DFT results

LAK run on CPbSnV [Pmm2, #25] (remark: doubtful: it includes the strain energy of another functional's geometry) finished: ΔHf = 0.63 eV/atom
DFT (PBE) run on ordered Hf0.5Ti0.5N [Pmmn, #59], at 3 gigapascals finished: longest Hf–neighbour distance in the first coordination sphere = 2.231 Å, change in cell volume = -1.119 %
HSE06@PBE run on rutile F2Mg, under biaxial strain of -1% in the (001) plane finished: calculated bandgap = 9.17 eV; vs observed: unstrained F2Mg (P42/mnm): optical gap = 11.8 eV (single crystal)
DFT (PBE) run on intermetallic MnSn [P4/mmm, #123] finished: mass density = 7.706 g/cm^3, mean nearest-neighbor separation = 2.940 Å, a-axis length = 3.074 Å, c-axis lattice parameter = 3.960 Å, average of the 12 shortest interatomic distances from the Sn site = 2.985 Å
DFT (PBEsol) run on ordered Na0.75Li0.25AlO2 [C2, #5] finished: average volume per atom = 12.1 Å³/atom
DFT (PBE) run on intermetallic PtNiCu2 [C2/m, #12], under biaxial strain of -1.5% in the (010) plane finished: DOS at the Fermi level = 0.590 states/eV per atom, mean Fermi velocity ⟨vF⟩ = 4.587 10⁵ m/s, strain energy per atom = 5.512 meV per atom, average in-plane stress (σxx + σyy)/2 (tensile > 0) = -4.852 GPa
DFT-LDA run on intermetallic MgPb [P4/mmm, #123], under biaxial strain of +2.4% in the (001) plane (remark: doubtful) finished: lowest zone-center optical phonon frequency (negative if imaginary) = 165.4 cm⁻¹
DFT (PBE) run on ordered Hg0.5Cd0.5Se [P3m1, #156] finished: mass density = 6.468 g/cm^3, mean nearest-neighbor separation = 2.692 Å, a-axis length = 4.405 Å, c-axis lattice parameter = 7.193 Å, average of the 4 shortest interatomic distances from the Cd site = 2.687 Å
DFT (PBE) run on Sc2RuFe3 [P63/mmc] finished: ΔHf = -0.31 eV/atom
r2SCAN meta-GGA run on Heusler Co2MnSb [Fm-3m, #225] finished: bulk modulus B = 181 GPa
DFT (PBEsol) run on ordered ZrS1.25Se0.75, free-standing 2D crystal finished: VBM depth below vacuum = 5.92 eV
DFT (PBEsol) run on In2AlP2Sb [Imm2] finished: lowest zone-center optical phonon frequency (negative if imaginary) = 48.85 cm⁻¹
DFT (PBEsol) run on WZ AlAs, lattice fixed to that of GaAs finished: shear modulus (VRH average) = 37.88 GPa, polycrystalline Young's modulus (Hill) = 96.60 GPa, C11 = 127.6 GPa, C12 = 49.89 GPa, C13 = 35.91 GPa; vs observed: unstrained AlAs (F-43m): shear modulus = 42.4 GPa, Young's modulus = 116 GPa
DFT (PBEsol) run on Al3AsP2 [P-3m1, #164], under biaxial strain of +1% in the (0001) plane finished: near-Fermi-level density of states (DOS, window half-width ≈ 0.2 eV) = 0.314 states/eV per atom, strain energy per atom = 1.674 meV per atom, average in-plane stress (σxx + σyy)/2 (tensile > 0) = 1.529 GPa
DFT-LDA run on ordered Ge0.25Si0.75 [Fmm2, #42], under biaxial strain of +2% in the (100) plane finished: strain energy per atom = 9.211 meV per atom, average in-plane stress (σxx + σyy)/2 (tensile > 0) = 3.405 GPa
DFT (PBE) run on yttrium iron aluminum oxide Y2FeAlO6 [Fm-3m, #225] finished: magnetization M = 0.10 Bohr magnetons per atom